First-principles data

* Sr2CaS3 in Immm, #71: r2SCAN+rVV10 second-order elastic constant C11 105 GPa, second-order elastic constant C12 19.8 GPa, second-order elastic constant C13 45.6 GPa, second-order elastic constant C22 130 GPa, second-order elastic constant C23 19.8 GPa, second-order elastic constant C33 106 GPa
* VNi2Rh6 in C2/m, #12: DFT-r2SCAN second-order elastic constant C44 167 GPa, second-order elastic constant C55 110 GPa, second-order elastic constant C66 166 GPa, second-order elastic constant C15 35.6 GPa, second-order elastic constant C25 -1.7 GPa, second-order elastic constant C35 -38.5 GPa
* HfZrRh in I4mm: DFT-r2SCAN second-order elastic constant C11 219 GPa, second-order elastic constant C12 125 GPa, second-order elastic constant C13 114 GPa, second-order elastic constant C33 195 GPa, second-order elastic constant C44 69.5 GPa, second-order elastic constant C66 62.0 GPa
* HfSnSe3 in P21/m, #11: r2SCAN+rVV10 second-order elastic constant C11 80.2 GPa, second-order elastic constant C12 21.3 GPa, second-order elastic constant C13 14.3 GPa, second-order elastic constant C22 88.3 GPa, second-order elastic constant C23 14.7 GPa, second-order elastic constant C33 36.4 GPa
* C12H12N4NiO4 in Fddd, #70: r2SCAN+rVV10 second-order elastic constant C44 3.5 GPa, second-order elastic constant C55 1.2 GPa, second-order elastic constant C66 1.0 GPa
* YbMn4Al8 in I4/mmm: DFT-r2SCAN second-order elastic constant C11 226 GPa, second-order elastic constant C12 24.7 GPa, second-order elastic constant C13 28.8 GPa, second-order elastic constant C33 187 GPa, second-order elastic constant C44 74.7 GPa, second-order elastic constant C66 71.3 GPa
* PrB2C2 in P4/mbm, #127: DFT-r2SCAN second-order elastic constant C11 458 GPa, second-order elastic constant C12 178 GPa, second-order elastic constant C13 57.2 GPa, second-order elastic constant C33 223 GPa, second-order elastic constant C44 99.1 GPa, second-order elastic constant C66 181 GPa
* La2Ru2Ge in C2/c, #15: DFT-r2SCAN second-order elastic constant C46 8.9 GPa
* Ti3Ge in I-4, #82: DFT-r2SCAN second-order elastic constant C16 15.8 GPa
* Zr2SiAs3 in P-4m2: DFT-r2SCAN second-order elastic constant C11 212 GPa, second-order elastic constant C12 79.6 GPa, second-order elastic constant C13 62.9 GPa, second-order elastic constant C33 241 GPa, second-order elastic constant C44 30.9 GPa, second-order elastic constant C66 114 GPa
* Y2RhSn in P21/m, #11: DFT-r2SCAN second-order elastic constant C46 7.2 GPa
* CaNi2GeSi in I4mm, #107: DFT-r2SCAN second-order elastic constant C11 193 GPa, second-order elastic constant C12 45.3 GPa, second-order elastic constant C13 75.9 GPa, second-order elastic constant C33 161 GPa, second-order elastic constant C44 62.0 GPa, second-order elastic constant C66 39.6 GPa
* Ti2VO3(PO4) in P1, #1: r2SCAN+U second-order elastic constant C45 -17.9 GPa, second-order elastic constant C46 -7.6 GPa, second-order elastic constant C56 -2.3 GPa
* Y6GeC2Se3 in C2/m, #12: DFT-r2SCAN second-order elastic constant C46 -5.1 GPa
* Ca2TiPt7P3 in I-4m2, #119: DFT-r2SCAN second-order elastic constant C11 233 GPa, second-order elastic constant C12 120 GPa, second-order elastic constant C13 134 GPa, second-order elastic constant C33 253 GPa, second-order elastic constant C44 62.5 GPa, second-order elastic constant C66 43.3 GPa
* ZnWF6 in R-3: r2SCAN+U (remark: elastically unstable) second-order elastic constant C15 14.8 GPa
* Ce3MgAlS7 in P63, #173: DFT-r2SCAN second-order elastic constant C11 108 GPa, second-order elastic constant C12 32.2 GPa, second-order elastic constant C13 43.6 GPa, second-order elastic constant C33 68.6 GPa, second-order elastic constant C44 37.6 GPa
* SrLa2TiN4 in Cmcm: DFT-r2SCAN second-order elastic constant C44 22.5 GPa, second-order elastic constant C55 61.1 GPa, second-order elastic constant C66 24.5 GPa
* ScVCu4Zn2 in P4/mmm: DFT-r2SCAN second-order elastic constant C11 231 GPa, second-order elastic constant C12 30.0 GPa, second-order elastic constant C13 105 GPa, second-order elastic constant C33 167 GPa, second-order elastic constant C44 86.3 GPa, second-order elastic constant C66 16.8 GPa
* Zr2AlGe in P21/m, #11: DFT-r2SCAN second-order elastic constant C46 27.6 GPa
* CuNbO3 in C2/m, #12: DFT-r2SCAN second-order elastic constant C46 -6.6 GPa
* C24H22Cl2N4O6 in P-1, #2: r2SCAN+rVV10 second-order elastic constant C24 1.0 GPa, second-order elastic constant C25 -1.8 GPa, second-order elastic constant C26 -4.5 GPa, second-order elastic constant C34 2.1 GPa, second-order elastic constant C35 1.4 GPa, second-order elastic constant C36 -4.1 GPa
* HoRhGe in Pnma: DFT-r2SCAN second-order elastic constant C11 208 GPa, second-order elastic constant C12 73.5 GPa, second-order elastic constant C13 93.1 GPa, second-order elastic constant C22 220 GPa, second-order elastic constant C23 121 GPa, second-order elastic constant C33 187 GPa
* HfNi2Al5 in I4/mmm, #139: DFT-r2SCAN second-order elastic constant C11 257 GPa, second-order elastic constant C12 61.2 GPa, second-order elastic constant C13 85.7 GPa, second-order elastic constant C33 235 GPa, second-order elastic constant C44 107 GPa, second-order elastic constant C66 91.5 GPa